Computed values

TiCu2Al [F-43m] / HSE / lowest optical phonon at the zone centre (negative if imaginary): 164.6 cm⁻¹
Au2SiSb [R3m], on the lattice of Au2GaSb / rev-vdW-DF2 / density of states within about 0.2 eV of the Fermi level: 0.475 states/eV per atom / mean Fermi velocity: 8.430 10⁵ m/s
Li2Sr2BrCl5 [P1] / GGA-PBEsol / static dielectric constant: 8
Cd3Mg2S5 [I-4m2] / PET-OMAD-S (machine-learned potential) / formation energy: -0.9 eV/atom
BeCdSeTe [Pmm2], +1% biaxial strain in the (100) plane / r²SCAN+D3(BJ) / volume: 25 Å³/atom
YTl2BiSeS3 [Pm] / GGA-PBEsol / electron effective mass: 0.25 m_e
SnSiS2Se2 [C2] / GGA-PBEsol (remark: doubtful) / electron effective mass: 0.31 m_e
Ga6N3PAs2 [P31m] / r²SCAN / lowest optical phonon at the zone centre (negative if imaginary): 83.49 cm⁻¹